We ran band alignment in DD-RSH-CAM (as a correction to r2SCAN+rVV10) on the (010) surface of Ac₂GaN₃ (actinium gallium nitride) (#15) (against: GaN) (remark: about 1.3 eV less on a face of like energy) and found that its CBO with respect to GaN (DD-RSH-CAM) is 3.26 eV.